{"compound": "LuPt2Al2", "space_group": "P4/nmm", "system": "+1% uniaxial strain along [110]", "method": "r²SCAN", "computed band gap [eV]": 0.0}
{"compound": "C3H6N8O", "space_group": "No. 14", "system": "at 4 GPa", "method": "r²SCANh", "computed band gap [eV]": 3.8}
{"compound": "Cs4Se2TeS3", "space_group": "P1", "system": "P1 order with 25% unlike pairs", "method": "HSE06", "remark": "doubtful: a label or description may not fit the structure that was computed", "computed band gap [eV]": 1.8}
{"compound": "PbGeAl2F10", "space_group": "No. 5", "method": "DSH", "computed band gap [eV]": 8.3}